Simulation summary

1. Ir(111), with a quarter layer of O in fcc hollows (2×2), surface Ir atom (bonded to 9 Ir, and to I of the adsorbate; 1.2 Å below the adsorbate-free surface's top heavy atom; one of 5 alike) beside reacted TiI4 (split into I3Ti (on Ir and O) and I (on Ir)), coverage 0.98 per nm²: RPBE ΔSCF on r2SCAN+rVV10 geometries (remark: its lab check passed, but had no case like this; other products may be lower) BE(Ir 4f7/2) relative to the Fermi edge with single-line experimental calibration 60.45 eV, Ir 4f7/2 chemical shift referenced to the substrate's own Ir 4f7/2 line -0.36 eV
2. hafnon (hafnium(IV) silicate), Ni_i diffusion, path: the lowest for long-range travel along one line, charge 0: DFT-PBEsol (remark: not checked against measurements) minimum eigenvalue of ΔPij = Pij(saddle) − ⟨Pij(ground state)⟩, averaged over orientations, P being the elastic dipole tensor (positive for expansion) -2.0 eV, middle eigenvalue of ΔP = P_saddle − ⟨P_ground state⟩, with ⟨ ⟩ the average over orientations (positive for lattice expansion) -1.2 eV, highest principal value of the activation elastic dipole tensor (saddle point minus orientation-averaged ground state, positive for expansion) 2.5 eV
3. boron interstitial close to the amorphous SiO2/amorphous InGaZnO4 interface, 0.6 Å inside a-SiO2 from interface 2, O coordination number 3 (q = +3) and 3 (q = +1): hybrid DFT (HSE06) (remark: one site in one model; one charge is only metastable; includes a wider rearrangement of the stack; the defect moves or rebonds away from this site; not converged with the cell's size; an unsure charge correction; this method missed its lab check) defect level (+3/+1) above EV of a-SiO2 4.35 eV, depth of the (+3/+1) defect level below the conduction band edge of amorphous SiO2 3.12 eV
4. surface Mo–N(CH3)2 bond scission, Mo(N(CH3)2)4* → Mo(N(CH3)2)3* + N(CH3)2*, on Mo(321) with 7.2 preadsorbed C per nm², surface cell area 1.67 nm²: harmonic transition-state theory on RPBE//rev-vdW-DF2 (remark: the surface itself rearranges) lg(k_rev/s⁻¹) at 300 °C, site-normalised, unit coverages -12.7, log10 of the unblocked reaction probability per gas-surface encounter at 300 °C (no blocking by the layer) 0.0
5. gallium zinc oxide (amorphous, 1 Ga per 1 Zn), O atom (bonded to 2 Ga and 1 Zn; 2.80 Å from the defect) at an O vacancy holding two H (charge 0; as two H on metals; the missing O was bonded to 1 Ga and 2 Zn; nearest metals Ga at 1.8 Å, Zn at 2.0 Å, Zn at 2.1 Å, Zn at 2.8 Å and Zn at 3.7 Å): DFT (r2SCAN) (remark: such values missed their lab check; a learned potential made the glass) C_Q (e²qQ/h) of ¹⁷O 4.41 MHz, electric field gradient asymmetry parameter 0.47
6. Sb-site-doped InSb (F-43m) with 2.3×10²⁰ Se atoms per cm³ (1.56% of that sublattice), non-SOC calculation, ordered array of charge-neutral dopants, undoped r2SCAN+rVV10 cell parameters: DFT (r2SCAN) (remark: not checked against measurements) change in VBM energy due to doping, with the host atom cores as reference -0.031 eV, retained spectral weight at the valence band maximum (VBM) 98 %, Se character of the VBM 0.4 %, shift of the conduction band minimum on doping, referenced to the host atomic cores -0.100 eV, unfolded spectral weight of the conduction band minimum 92 %, Se share of the CB edge 1.1 %
7. gaseous BClBr2, name: dibromochloroborane: binary-encounter-Bethe (BEB) theory on Hartree-Fock orbitals with an ωB97M-V threshold (remark: this method missed its lab check) peak value of the total electron ionisation cross-section Q_ion 12.0 Å²
8. diffusion of the interstitial H along the Σ7 (321)[-111] symmetric tilt grain boundary in diamond-cubic Si, defect charge 0: DFT (r2SCAN) (remark: not checked against measurements; a filled level lies in the conduction band, so the defect's own charge may not be the cell's) lowest activation energy for migration along the boundary minus that in the bulk 0.61 eV, migration barrier in the easiest direction minus the bulk's, plus the segregation energy -0.40 eV
9. amorphous In-Ga-Zn oxide (In:Ga:Zn = 2:3:1), O atom (bonded to 1 In and 2 Ga; 3.56 Å from the defect) at an O vacancy holding one H (charge +1; as H on metal; the missing O was bonded to 1 In and 2 Ga; nearest metals Ga at 1.8 Å, In at 2.2 Å, Ga at 2.5 Å, Ga at 3.4 Å and Ga at 3.8 Å): LAK on r2SCAN geometries (remark: such values missed their lab check; a learned potential made the glass) C_Q (e²qQ/h) of ¹⁷O 4.64 MHz
10. hexagonal La2O3 (P-3m1), N on O's site next to Sr on La's site, charge +3, spin 1/2, on the O site with 4 La at a mean 2.39 Å, about C1 symmetry, nucleus: La with 6 O at 2.36 to 2.60 Å and 1 N at 2.68 Å, 2.68 Å from the atom with the most spin, mean of 2 alike: DD-PBE0 on HSE06 geometries (remark: the isotropic part lacks core polarization) isotropic hyperfine constant a_iso of ¹³⁹La -11.2 MHz, anisotropic ¹³⁹La hyperfine coupling constant b (A∥ = a + 2b) 1.24 MHz
11. alpha-aluminum(III) oxide (R-3c), Cd substituting for Al (CdAl), charge +1, spin 1, about C3 symmetry, nucleus: Cd with 6 O at 2.04 to 2.15 Å, part of the defect, 2.15 Å from the atom with the most spin: PBEsol on HSE06 geometries (remark: the isotropic part lacks core polarization) ¹¹¹Cd isotropic hyperfine coupling constant 198 MHz, b(¹¹¹Cd) [A∥ = a + 2b] 3.73 MHz
12. indium gallium oxide (amorphous, 1 In per 5 Ga), Ga atom (neighbours O at 1.79, 1.88, 1.89 and 2.00 Å; nearest metal Ga at 3.01 Å), quenched structure 4, no defects: r2SCAN ΔSCF (remark: not checked against measurements; a learned potential made the glass) ΔEB(Ga 2p) with respect to the pristine-film Ga average 0.02 eV
13. trimolybdenum silicide (Pm-3n), Fe interstitial defect (Fe_i): DFT (r2SCAN) q_Bader(Fe) -0.68 e, Fe magnetic moment 0 μ_B, defect relaxation volume 16.5 Å^3, closest Fe-Mo contact 2.17 Å, closest Fe-Si contact 2.25 Å
14. CH3OH* → CH2OH* + H* on Ru(10-15) at a p-cymene precoverage of 0.6 nm⁻², 1.69 nm² cell, cymene: p-cymene: harmonic transition-state theory on RPBE//rev-vdW-DF2 (remark: the search may have missed a lower arrangement of the layer) log10 of the rate constant of the forward reaction in s⁻¹ at 200 °C 6.4, log10 of the rate constant of the forward reaction in s⁻¹ at 300 °C 7.3, log10 of the rate constant of the forward reaction in s⁻¹ at 400 °C 8.0, lg(k_rev/s⁻¹) at 300 °C, site-normalised, unit coverages 4.2
15. aqueous cleavage of the Si-O bond of Si(CH3)2-O in the ring Si(CH3)2O(SiH2O) (a cluster model of a low-k organosilicate) by F⁻, microsolvated by 3 extra waters, 1 mol/L etchant, associative route: ωB97M-V/SMD//B3LYP-D4 (remark: this method missed its lab check) gas-phase electronic contribution to ΔG‡ at 25 °C -56.7 kJ/mol, contribution of implicit solvation to the free energy of activation at 25 °C 31.8 kJ/mol, zero-point energy contribution to the Gibbs free energy of activation at 25 °C 6.3 kJ/mol, thermal enthalpy contribution to ΔG‡ at 25 °C 0.8 kJ/mol, entropic component of the activation free energy (−TΔS, 25 °C) 52.4 kJ/mol
16. diamond(111) with each topmost C atom bonded to one H atom, band of the C-H stretch of CH3 bonded to N (3 modes per cell) at the reacting site after the step C-H* + Hf(NMe2)4 → C-Hf(NMe2)3* + HNMe2, cell area 0.9 nm²: DFT-PBEsol (remark: the product may have lower forms) intensity-weighted mean harmonic frequency 3036 cm^-1
17. gaseous AlH2(CF3), name: dihydrido(trifluoromethyl)aluminium: binary-encounter-Bethe (BEB) theory on Hartree-Fock orbitals with an ωB97M-V threshold (remark: this method missed its lab check) peak value of the total electron ionisation cross-section Q_ion 7.59 Å²
18. amorphous mixed oxide of indium, gallium and zinc in the atomic proportions 3:1:1, Ga atom (bonded to 6 O; 3.08 Å from the defect) at interstitial H (charge -1; as a hydroxyl; nearest metals Ga at 2.5 Å, In at 2.7 Å, Ga at 2.7 Å, In at 2.9 Å and Ga at 3.1 Å): LAK on r2SCAN geometries (remark: such values missed their lab check; a learned potential made the glass; it may ionize in a larger cell; metals trap two of the electrons, and in HSE06 such forms are almost never as stable as charge +1; includes a lasting rearrangement of the glass) gallium-71 quadrupolar coupling C_Q 10.3 MHz
19. amorphous In-Ga-Zn oxide (In:Ga:Zn = 10:1:1), In atom (with a share of the trapped electrons; neighbours O at 2.08, 2.15, 2.16 and 2.20 Å; nearest metal In at 2.96 Å; 2.75 Å from the defect) at an O vacancy (charge 0; the missing O was bonded to 3 In; nearest metals In at 2.1 Å, In at 2.2 Å, In at 2.8 Å, In at 3.6 Å and In at 3.6 Å): r2SCAN ΔSCF (remark: not checked against measurements; a learned potential made the glass; it may ionize in a larger cell; includes a lasting rearrangement of the glass) ΔEB(In 3d) with respect to the pristine-film In average -0.35 eV
20. gallium zinc oxide (amorphous, 2 Ga per 1 Zn), O atom (bonded to 3 Ga; 2.68 Å from the defect) at interstitial H (charge -1; as a hydroxyl; nearest metals Ga at 2.5 Å, Zn at 2.5 Å, Ga at 2.5 Å, Ga at 2.7 Å and Ga at 2.8 Å): LAK on r2SCAN geometries (remark: such values missed their lab check; a learned potential made the glass; metals trap two of the electrons) C_Q (e²qQ/h) of ¹⁷O 5.51 MHz
21. amorphous mixed oxide of indium, gallium and zinc in the atomic proportions 3:2:1, In atom (bonded to 5 O; 2.74 Å from the defect) at interstitial H (charge -1; as a hydroxyl; nearest metals Zn at 2.4 Å, Zn at 2.6 Å, Ga at 2.7 Å, In at 2.7 Å and In at 3.0 Å): DFT (r2SCAN) (remark: not checked against measurements; a learned potential made the glass; metals trap two of the electrons, and in HSE06 such forms are almost never as stable as charge +1; includes a lasting rearrangement of the glass; without the cell's charged background, about 0.2 eV higher per unit of positive charge; with the core hole its sign may differ) initial-state ΔBE(In 1s) vs. the In mean in the defect-free film 0.01 eV, initial-state chemical shift of the In 1s XPS binding energy from the same atom's defect-free value -0.27 eV
22. bare GaN(10-10), ordered monolayer of the amine C12H27N (R-NH2 → RNH2*, R = dodecyl): BEEF-vdW on rev-vdW-DF2 geometries (remark: this kind of calculation missed its lab check; at one density or more, protons moved, so the layer isn't quite the equation's product) packing density with the lowest energy per molecule among 2.43, 3.04 and 4.06 3.04 molecules/nm²
23. gas-phase dissociation CoCp(C2Me2) → CoCp + MeC≡CMe, C2Me2: 2-butyne: r2SCAN-D4//ωB97X-D3(BJ) (remark: not checked against measurements; a ground state's spin is unsure) BDE(0 K) 2.47 eV
24. indium gallium oxide (amorphous, 1 In per 2 Ga), O atom (bonded to 2 In and 1 Ga at 1.85 to 2.16 Å), quenched structure 5, no defects: LAK on r2SCAN geometries (remark: such values missed their lab check; a learned potential made the glass) C_Q (e²qQ/h) of ¹⁷O 5.62 MHz
25. Si-Si bond-breaking attack of HF2⁻(aq) on the SiF3-SiH2SiH3 cluster model of silicon, microsolvated by 3 extra waters, 1 mol/L etchant, associative route: r2SCAN-D4/SMD//B3LYP-D4 (remark: this method missed its lab check) complexation free energy at 25 °C (reactant complex minus separated reactants) 17.4 kJ/mol, G(first intermediate, adduct) − G(separated reactants) at 25 °C -19.4 kJ/mol, ΔG‡ of TS2 (Si–F bond making with H transfer, 25 °C) measured from the separated reactants -1.8 kJ/mol, ΔG of the second intermediate vs. separated reactants (adduct, 25 °C) -18.1 kJ/mol, Gibbs energy of the third transition state relative to the separated reactants (Si-Si breaks and H transfer, 25 °C) 26.6 kJ/mol, G(product complex) − G(separated reactants) at 25 °C -148.7 kJ/mol
26. wurtzite AlN (P63mc), S on N's site next to Si on Al's site, charge 0, C1 but nearly Cs symmetry, atom: the defect's Si, with 3 N, 2 Al and 1 S as neighbours: RPBE at r2SCAN's lattice highest single-atom vibrational wavenumber with all other atoms frozen 512 cm^-1
27. H-loss step CHC* → C2* + H* on the ScSi(010) slab (Sc/Si-terminated, bulk cell edges c < a < b): harmonic transition-state theory on optB88-vdW//rev-vdW-DF2 (remark: the same calculation in rev-vdW-DF2 missed its lab check on barriers) log10 of the rate constant of the forward reaction in s⁻¹ at 200 °C 4.5, log10 of the rate constant of the forward reaction in s⁻¹ at 300 °C 6.0, log10 of the rate constant of the forward reaction in s⁻¹ at 400 °C 7.0, lg(k_rev/s⁻¹) at 300 °C, site-normalised, unit coverages 3.7
28. MoP (P-6m2), Si migration by the vacancy mechanism, on P's site, paired with a vacancy of P: optB86b-vdW on r2SCAN geometries (remark: not checked against measurements; activation energies built on it missed their lab check) migration energy in the (001) plane 1.92 eV, upper-bound activation energy for migration in three dimensions 4.27 eV, maximum saddle-point energy of the dopant-moving jumps, with the lowest dopant–vacancy pair as zero 1.55 eV
29. amorphous ZrO2 on amorphous SiO2, O atom (bonded to 3 Zr at 2.06 to 2.13 Å; 2.6 Å from the defect's centre; 2.1 Å into the amorphous ZrO2 from the interface) at interstitial H (charge -1; 0.4 Å into the amorphous SiO2 from the interface) in a stack: HSE06 ΔSCF (remark: atoms' shifts narrowly missed their lab check; one small model of the interface; includes a wider rearrangement of the stack) ΔEB(O 1s) relative to the same atom in the defect-free system -0.10 eV
30. a single O adatom on bare InAs(110): transition-state theory on rev-vdW-DF2 with r2SCAN+rVV10's prefactor (remark: the same calculation in r2SCAN+rVV10 missed its lab check on barriers; the saddle lies beneath the surface; the prefactor is assumed, and may be tenfold off) surface-diffusion hop rate per path, lowest-barrier direction, 25 °C 9e-11 s⁻¹, surface-diffusion hop rate per path, lowest-barrier direction, 100 °C 3.6e-06 s⁻¹, surface-diffusion hop rate per path, lowest-barrier direction, 250 °C 0.66 s⁻¹, surface-diffusion hop rate per path, lowest-barrier direction, 400 °C 550 s⁻¹
31. bare C54-phase TiSi2(001), surface Ti atom (bonded to 8 Si, and to N of the adsorbate; 0.1 Å below the adsorbate-free surface's top heavy atom) beside intact adsorbed NH, adsorbed at a surface density of 0.64 × 10¹⁴ per cm²: r2SCAN ΔSCF on r2SCAN+rVV10 geometries (remark: its lab check passed, but had no case like this; the thin slab distorts; the surface is metastable, as it has a lower form; its calibration, in a metal, may not carry over) BE(Ti 2p3/2) relative to the Fermi edge with single-line experimental calibration 453.81 eV
32. a-InGaZnO4 terminated by OH at an areal density of 6.9 nm⁻², band of the bend of OH bonded to two Zn (the lower in wavenumber of 2 such; one mode per cell) at the reacting site after the step O-H* + O-AlMe2* → (O)2AlMe* + CH4 (earlier: AlMe3 monomer binds at O-H and loses Me as CH4), cell area 1.2 nm²: r2SCAN+rVV10 (remark: not checked against measurements; one small patch, and a learned potential made the glass; noisy force constants; the product may have lower forms) IR intensity per cell with the field normal to the surface 0.1 km/mol